DFT results

[r2SCAN] FeAg3F7 (Cmmm): longest Fe–neighbour distance in the first coordination sphere = 1.951 angstrom
[PBEsol] Fe2PdNi5 (Pbam), -0.5% biaxial strain in the (001) plane: longest Fe–neighbour distance in the first coordination sphere = 2.594 angstrom, strain along the (001) plane normal = 0.613 %